DFT results

α-quartz O2Si (P3221), C–Zr defect pair (CSi–ZrSi), charge +1, spin 1/2, about C1 symmetry, nucleus: Si with 4 O at 1.61 to 1.62 Å, 3.91 Å from the atom with the most spin by DD-PBE0 on HSE06 geometries (remark: the isotropic part lacks core polarization) → isotropic ²⁹Si hyperfine coupling a 0.90 MHz, axial ²⁹Si hyperfine coupling b (A∥ = a + 2b) -0.25 MHz
inward diffusion of N at the Cu(110) surface, 1.8 N atoms/nm², from its most stable site on the surface to that up to 2.15 Å deep by RPBE + harmonic transition-state theory on rescaled rev-vdW-DF2 geometries and vibrations (remark: the same calculation in rev-vdW-DF2 missed its lab check) → log10 of the rate constant in s⁻¹ (200 °C) 6.2, log10 of the rate constant in s⁻¹ (300 °C) 7.4, log10 of the rate constant in s⁻¹ (400 °C) 8.2